Simulation summary

At the LDA level, GeSiC$_2$ in P$\bar{6}$m2, no. 187 (ordering with P$\bar{6}$m2 symmetry, 50% of pairs unlike) (remark: doubtful: it includes the strain energy of another functional's geometry) shows a total energy with respect to the P$\bar{6}$m2 configuration with 0% unlike-atom pairs of -28.66 meV/atom.